First-principles data

Crystal  Symmetry  Functional  Result
Ag5Au5Ga2  C2/m  DFT-r2SCAN  interband ε_2 at 0.5 eV 105; interband ε_2 at 0.75 eV 63; interband ε_2 at 1 eV 44; interband ε_2 at 1.25 eV 25; interband ε_2 at 1.5 eV 17; interband ε_2 at 2 eV 9.3
La₂Rh₄AuAs₃  P-4m2  DFT-r2SCAN  interband ε_2 at 0.5 eV 48; interband ε_2 at 0.75 eV 38; interband ε_2 at 1 eV 36; interband ε_2 at 1.25 eV 26; interband ε_2 at 1.5 eV 19; interband ε_2 at 2 eV 17
MgRuZn₄  Immm  DFT-r2SCAN  interband ε_2 at 0.5 eV 19; interband ε_2 at 0.75 eV 20; interband ε_2 at 1 eV 14; interband ε_2 at 1.25 eV 22; interband ε_2 at 1.5 eV 18; interband ε_2 at 2 eV 18
SrMg9Ga2  I41/amd  DFT-r2SCAN  interband ε_2 at 3 eV 6.8; interband ε_2 at 5 eV 1.6